At the PBEsol level, polar orthorhombic (Pca21) ZrO₂ with Sc on 3.12% of the cation sites and V on 3.12% of the cation sites (cell relaxed to zero stress, single Zr₃₀ScVO₆₄ SQS, all units switched together via the tetragonal structure) (remark: the same calculation in r2SCAN+rVV10 missed its lab check; probably an upper bound; real films switch at far lower fields) shows a theoretical intrinsic coercivity from the steepest slope of the polarization-reversal path, forward of 9.1 MV/cm and an Ec,int from the path's maximum slope, backward direction of 8.7 MV/cm.
At the PBE0-D3(BJ)//ωB97X-D3(BJ) level, the gas-phase dissociative ionization e⁻ + SiCl3(hmds) → SiCl2(hmds)⁺ (rearranged) + Cl + 2 e⁻ (hmds: bis(trimethylsilyl)amido) (remark: not checked against measurements) shows an Eth (thermochemical, 0 K) of 10.04 eV.
According to r2SCAN molecular dynamics, one impact of a neutral 15 eV Ar atom on ML WS₂ (normal-incidence trajectory aimed 0.1 Å off the highest atom (S), 0.10 Å from S at the top and 1.73 Å from W at depth 1.6 Å below the top, slab at 0 K, depths from the highest host atom, positive downward) (remark: one trajectory, not a mean) has a potential energy gain after 81.5 fs of 6.89 eV, a potential energy gain after 96.8 fs of 8.08 eV, a potential energy gain after 110.6 fs of 7.66 eV, a potential energy gain after 152.9 fs of 6.06 eV and a potential energy gain after 405.7 fs of 3.90 eV.
At the rev-vdW-DF2 level, the reaction CH3CCHC(CH3)O* → CH3C(O)CHCCH2* + H* on Al/Ru-terminated RuAl(110) (remark: not checked against measurements) shows an energy change of the surface reaction, each species adsorbed on its own of -0.31 eV.
According to harmonic transition-state theory on optB88-vdW//rev-vdW-DF2, the reaction cyclo[CCHCH2CHCCHCH2CH]* → cyclo[CCCH2CHCCHCH2CH]* + H* on Pt(111) (remark: the same calculation in rev-vdW-DF2 missed its lab check on barriers) has a log10(k1/s⁻¹), forward step, T = 200 °C of 2.4, a log10(k1/s⁻¹), forward step, T = 300 °C of 4.4, a log10(k1/s⁻¹), forward step, T = 400 °C of 5.7 and a base-10 logarithm of the per-site reverse rate constant in s⁻¹ at 300 °C and unit coverages of 5.7.
At the RPBE level, NZr in Fm3̄m (relaxed (110)[11̄0] shear, constant hydrostatic P = 4 GPa, stress and strain measured from the pressurized state) (remark: past the first instability in r2SCAN) shows a τ_true at shear strain γ = 14% of 24.0 GPa, a τ_true at shear strain γ = 17.5% of 25.0 GPa, a τ_true at shear strain γ = 21% of 24.9 GPa and a τ_true at shear strain γ = 24.5% of 23.8 GPa.
At the RPBE at r2SCAN's lattice level, the (V(Si)–B(Ge)) defect complex in zinc-blende Si₀.₅Ge₀.₅ (an ordered alloy, charge +1, C3v symmetry, local vibrational mode: the highest of 4, 2-fold degenerate) shows a harmonic vibrational frequency (64-site supercell, single k-point) of 688 cm-1.
At the r2SCAN on r2SCAN+rVV10 geometries level, a Cl atom (bonded to B, and to Hf of the surface; Cl-B 1.97 Å, Cl-surface Hf 2.62 Å) of intact adsorbed BCl3 on a-HfO₂ (6.7 F/nm²) (adsorbed at an areal density of 0.84/nm²) (remark: one small patch, and a learned potential made the glass; the surface is metastable, as it has a lower form) shows a net Bader charge of the chlorine atom in the ground state of -0.67 e, a final-state Bader charge of Cl, including the core-hole charge of 0.04 e and an increase in the adsorbate's Bader electron population with the core hole (an overestimate of the charge transfer) of 0.19.
According to LDA, Pca2₁ Hf₀.₅Zr₀.₅O₂ with 6.25% K on cation sites, compensated by vacancies on 4.69% of O sites (fully relaxed, single Hf₁₅Zr₁₅K₂O₆₁ SQS) (remark: not checked against measurements; a more distorted form of the stress-free polar phase is lower) has a BH of 197 GPa and a Hill shear modulus, GH of 95 GPa.
According to LDA, a rock-salt BaO supercell with 2 of its 16 Ba atoms replaced by Mg (a single stress-free quasirandom cell with Cm symmetry, pseudocubic lattice constants a ≤ b ≤ c) (remark: not checked against measurements; includes local shifts around the defects) has an average Ba polar off-centering along a of 0.083 Å, an average polar displacement of Ba along b of 0.083 Å and an average c-axis polar displacement of barium atoms of 0.121 Å.
At the HSE06 ΔSCF on r2SCAN geometries level, a Ga atom (neighbours O at 1.86, 1.93, 2.01 and 2.02 Å; H at 1.64 Å; nearest metal Zn at 3.11 Å; 1.64 Å from the defect) at interstitial H (charge -1; as H on metal; nearest metals Ga at 1.6 Å, In at 2.2 Å, Zn at 2.6 Å, Zn at 2.7 Å and Ga at 3.6 Å) in amorphous InGaZnO_x (In/Ga/Zn molar ratio 1/1/2) (remark: not checked against measurements; a learned potential made the glass; usually not the lowest form at this charge; includes a lasting rearrangement of the glass; without the cell's charged background, about 0.2 eV higher per unit of positive charge) shows a XPS chemical shift ΔEb of the Ga 2p level relative to its mean in the defect-free film of -0.22 eV.
According to harmonic transition-state theory on rev-vdW-DF2, the dissociation of adsorbed MoI₄ into adsorbed MoI₃ and I on NH-precovered Mo(110) (10.7 NH per nm²) (supercell area of 1.12 nm²) (remark: this method missed its lab check on clean surfaces' barriers; the barrier may be far too high, as the path may not begin at the reactant's lowest pose; the layer rearranges into a higher form than its reference, and a lower one may exist; may be too fast, as any rise to the separated fragments isn't counted) has a log10 of the reactive sticking coefficient at 300 °C, neglecting site blocking by the layer of 0.0.